Simulation summary

crystal; system; functional; remark; reaction barrier referenced to the separately adsorbed reactants [eV]
the reaction MoO2Br2* + B* → MoO2Br* + BBr* on Mo(321) precovered with 16.2 B per nm²; 1.11 nm² cell; rev-vdW-DF2; "this method missed its lab check on clean surfaces' barriers; it may split as it lands; the search may have missed a lower arrangement of the layer"; 1.07